crystal & system & theory & remark & result \\
\hline
bare amorphous InGaZnO4 & Cl atom (bonded to Hf) of intact adsorbed HfCl4, coverage 0.86 per nm² & r2SCAN ΔSCF on r2SCAN+rVV10 geometries & not checked against measurements; one small patch, and a learned potential made the glass & Cl 2p3/2 core-level shift with respect to Hf-bound Cl in gaseous HfCl$_{4}$ -1.87 eV; Cl 2p3/2 XPS shift due to initial-state effects, relative to Hf-bound Cl in HfCl$_{4}$ vapor -0.76 eV; final-state term of ΔBE(Cl 2p3/2) vs. gas-phase HfCl$_{4}$ (reference Cl bonded to Hf) -1.11 eV \\
HfO$_{2}$(001) (monoclinic, hydroxylated, bridging OH at 7.6 nm⁻²) & Cl atom (in Cl4Ta; bonded to Ta, and to Hf of the surface) of the adsorbed product of the step O-H* + TaCl5 → O-TaCl4* + HCl, 0.95 nm⁻² coverage & r2SCAN ΔSCF on r2SCAN+rVV10 geometries & not checked against measurements; the product may have lower forms & Cl 2p3/2 XPS chemical shift from gas-phase TaCl$_{5}$ (reference averaged over its chemically distinct Cl atoms bonded to Ta) -2.08 eV; initial-state part of the Cl 2p3/2 shift (relative to Cl bonded to Ta in gaseous TaCl5, the mean over its unlike such atoms) -1.04 eV; final-state (screening) part of the Cl 2p3/2 shift (relative to Cl bonded to Ta in gaseous TaCl5, the mean over its unlike such atoms) -1.04 eV \\